First-principles data

corundum (Al2O3), Y–La complex (Y_Al–La_Al), in its lowest form at each charge
functional: HSE06 hybrid DFT
remark: the supercell may bias an open shell's anisotropy; not checked against measurements
thermodynamic transition level ε(+2/+1) relative to the valence band maximum at a hydrostatic volumetric strain of -1.5%: 0.429 eV
thermodynamic transition level ε(+2/+1) relative to the valence band maximum at a hydrostatic volumetric strain of +1.5%: 0.493 eV
Fermi level above E_V at which the stable charge state changes between +2 and +1, with -2% biaxial strain in the (001) plane: 0.448 eV
Fermi level above E_V at which the stable charge state changes between +2 and +1, with +2% biaxial strain in the (001) plane: 0.291 eV
defect level E(+2/+1) − E_v in the most stable orientation, uniaxially stressed along [100] to -1% strain: 0.481 eV
defect level E(+2/+1) − E_v in the most stable orientation, uniaxially stressed along [100] to +1% strain: 0.415 eV